| Formula | Space group | Method | Density [g/cm³] | Energy above competing phases [meV/atom] | Cohesive energy [eV/atom] | experiment |
|---|---|---|---|---|---|---|
| ramsdellite manganese(IV) oxide | Pnma, no. 62 | r2SCAN+rVV10 | 4.94 | 20 | 5.11 | density 4.83 g/cm³ (ramsdellite, measured specific gravity); MnO2 (phase not stated): cohesive energy 1299.1 kJ/mol, or 4.4881 eV per atom (298.15 K, atomisation enthalpy at 298 K) |